First-principles data

At the r2SCAN+rVV10 level, a single Ru adatom on Cu(111) shows a shortest distance to an Cu atom at the most stable adsorption site of 2.43 angstrom, a zad − z_top(clean) at the lowest-energy site of 1.88 angstrom, a q_Bader at the most stable adsorption site of 0.10 e, an absolute Hirshfeld spin moment of the adatom at its most stable site of 2.62 Bohr magnetons and a hcp-hollow energy minus fcc-hollow energy of 0.010 eV.